Calculated properties

We ran r2SCAN on YTiTaO6 [Pna2_1, no. 33] and found that its ΔEf is -3.49 eV per atom.
When YZr2Co2NiSb3 [P3m1, no. 156] (temperature: 300) is calculated with Boltzmann equation in r2SCAN, the r²SCAN-calculated mean κph at 300 K is 11.6 W/mK, the lattice thermal conductivity along the least conductive direction at 300 K (BTE, r2SCAN) is 10.48 W/mK, the highest-to-lowest directional ratio of lattice thermal conductivity κl at 300 K obtained by solving the BTE with r2SCAN force constants is 1.16, the r2SCAN Boltzmann-equation mean phonon linewidth relative to frequency at 300 K is 0.52 % and the coherence fraction κC/(κP + κC) at 300 K from r2SCAN BTE calculations is 1.89 %.
We ran r2SCAN on Bi2O2Te [Amm2, no. 38] and found that its ΔEf is -0.90 eV per atom.
When V3B7 [P6/m, no. 175] (spin-orbit: if heavy) is calculated with r2SCAN with the coupling to phonons, the γ (r2SCAN, with SOC correction if any) is 6.79 mJ/(mol K²).
We ran r2SCAN+U on Lu3CuO6 [P-1] and found that its ΔEf is -3.10 eV per atom.
We ran r2SCAN+rVV10 on Zn2BeSe3 [Cmc2_1, no. 36] and found that its mean atomic volume is 20.5 Å3/atom.
We ran linear response in r2SCAN on Sc5O4N [I4/m] (spin-orbit: if heavy) and found that its electron-phonon coupling constant is 0.61.
When 2H-SiC [P63mc] (temperature: 300) is calculated with HSE06, the lattice thermal conductivity (LTC) along the highest-LTC direction, HSE06-BTE, 300 K is 554.07 W/mK, the orientation-averaged phonon thermal conductivity at 300 K excluding phonon-isotope scattering (BTE with the HSE06 hybrid functional) is 602.16 W/mK, the fraction of the scattering of heat-carrying phonons arising from four-phonon (4ph) processes in an HSE06 Boltzmann transport calculation at 300 K is 1.3 %, the MFP below which phonons contribute 50% of κ_lat at 300 K (HSE06, BTE) is 1118.9 nm, the phonon thermal conductivity along a at 300 K from the BTE with HSE06 force constants is 554.07 W/mK and the κ_lat along the b axis at 300 K from the phonon Boltzmann equation in HSE06 is 554.07 W/mK. Measurements on SiC (α, P63mc) find a thermal conductivity of 490 W/(m K) (in the basal plane).